Simulation summary

Formula	Space group	System	Method	Result
Nb2 Ni1 S5	Cmcm	freestanding sheet, 1 layer thick	GGA-PBE	density of states within about 0.2 eV of the Fermi energy 0.219 states/eV per atom
Co1 Fe1 Ni1	P2/m	-	vdW-DF	density of states within about 0.2 eV of the Fermi energy 0.823 states/eV per atom; spin polarisation near the Fermi level -63.70 %; highest spin moment of any atom 2.688 Bohr magnetons
beta-MoB	Cmcm	(001) surface, 9.2 Å film	r²SCAN	density of states within about 0.2 eV of the Fermi energy 0.597 states/eV per atom
ZrTi2N2O	I4mm	(110) surface, 8.7 Å film	GGA-PBE	density of states within about 0.2 eV of the Fermi energy 0.495 states/eV per atom
Cu1 Ni1 O4	Imma	(110) face, film thickness 7.9 Å	GGA-PBE	density of states within about 0.2 eV of the Fermi energy 0.534 states/eV per atom; spin polarisation near the Fermi level -3.47 %; highest spin moment of any atom 0.263 Bohr magnetons
Nb1 Si4 Ti1	F222	(110) face, film thickness 8.3 Å	r2SCAN+SOC	density of states within about 0.2 eV of the Fermi energy 0.414 states/eV per atom
C2 Si1 V1	R3m	(11-20) face, film thickness 7.7 Å	GGA-PBEsol	density of states within about 0.2 eV of the Fermi energy 0.402 states/eV per atom
Nb1 Pd1 Se6 Ta1	Cm	freestanding sheet, 1 layer thick	GGA-PBE	density of states within about 0.2 eV of the Fermi energy 0.173 states/eV per atom
Ba4 Sr1	I4/m	(100) face, film thickness 5.4 Å	GGA-PBE	density of states within about 0.2 eV of the Fermi energy 0.944 states/eV per atom
alpha′-FeCo	-	(110) face, film thickness 9.9 Å	GGA-PBEsol	density of states within about 0.2 eV of the Fermi energy 0.665 states/eV per atom; spin polarisation near the Fermi level -56.76 %; highest spin moment of any atom 2.820 Bohr magnetons
δ-TiN	-	(110) face, film thickness 4.5 Å	DFT-LDA	density of states within about 0.2 eV of the Fermi energy 0.541 states/eV per atom
Al2 Cu1 Ni1 Pt1	P3m1	(11-20) face, film thickness 6.1 Å	GGA-PBE	density of states within about 0.2 eV of the Fermi energy 0.450 states/eV per atom